{"formula": "GaN", "case": "complex of a substitutional Sc impurity at the Ga site and a vacancy on the Ga sublattice (ScGa–VGa), charge 0, spin 3/2, about Cs symmetry, nucleus: Ga with 4 N at 1.93 to 1.94 Å, 1.94 Å from the atom with the most spin, mean of 2 alike", "xc": "PBEsol on HSE06 geometries", "remark": "the isotropic part lacks core polarization", "A_iso(⁶⁹Ga) [MHz]": -27.6, "anisotropic part (A∥ − a_iso)/2 of the ⁶⁹Ga hyperfine interaction [MHz]": 1.25}